According to revTPSS, La2Ni3Zn (Fmmm) has a formation energy from the elements of -0.2 eV/atom.
At the the study of adsorption in HSE06+D4 (starting from r²SCAN's structures) level, a ScHfRu₂(110) slab (Fm-3m, #225) shows a H adsorption energy (HSE06+D4) of -1.36 eV.
According to a search for hops corrected in HSE06 (with a learned potential, which alone relaxed some or all structures), Na₈Si₇O₁₈ (R-3m, #166) (ion: Cu, by: interstitial, directions: 1) (remark: here with no correction for the supercell's size) has a HSE06 diffusion barrier for interstitial copper along the most favourable path of 1.643 eV.
According to r2SCAN, PtAlSi (F-43m, #216) has a calculated density of 8.53 g/cm^3, an energy relative to competing phases of -31 meV atom⁻¹, an E_coh per atom of 5.44 eV/atom and a D(EF) of 0.30 per eV per atom.
At the HSEsol level, AgZn2O(BO3) (P21/c) shows a net spin moment of 0.0 μB/atom.
At the r2SCAN level, Ruddlesden-Popper Sr₃Fe₂O₇ shows an elongation of the Wulff shape of 1, a Wulff shape flatness of 1.59, a proportion of the equilibrium particle surface occupied by the dominant facet type of 44 %, a weighted surface energy γ̄ (Wulff shape) of 0.93 J/m^2, an E_form (5 nm NP) of -2.329 eV/atom and an ECS sphericity of 0.85.
At the r2SCAN level, the (120) surface of Ag8Ga7SbO16 (P1) shows a surface energy of 0.8 J/m^2.
At the r²SCAN+rVV10 level, a CNSOF₅(001) slab (P-1, #2) (same facet, different termination) shows a surface energy of 0.1 J/m^2.
At the HSE06 level, Ba12Al14O33 (I-4) shows a computed Eg^dir of 3.27 eV and a computed fundamental gap including spin–orbit effects of 3.26 eV.
At the r2SCAN level, a Fe₁₃Co₃(211) slab (Pm-3m, #221) shows a surface energy of 2.7 J/m^2.
At the PBEsol level, Cr47SiC48 (P-62m) shows a formation energy from the elements of -0.1 eV/atom.
According to HSEsol, CaMg₂₄Zn₇Te₃₂ (P-43m, #215) has an average volume per atom of 32 A^3/atom.